Computed values

With DFT (PBEsol), we obtain for Ba1 Cd2 Sr1 (R3m) a D(E) averaged from about 0.2 eV below to about 0.2 eV above E_F of 0.877 states/eV per atom, a mean carrier speed at the Fermi energy of 3.094 10⁵ m/s, a Hill shear modulus of 8.50 GPa, an E_Hill of 21.55 GPa, a second-order elastic constant C11 of 44.84 GPa and a second-order elastic constant C12 of 16.05 GPa.
With LAK, we obtain for Cr2 Ni1 O6 Sc1 (R3) (remark: not the ground state) a D(E) averaged from about 0.2 eV below to about 0.2 eV above E_F of 0.484 states/eV per atom, a spin polarization around the Fermi energy of 100 % and a max. atomic spin moment m_s of 2.719 μ_B.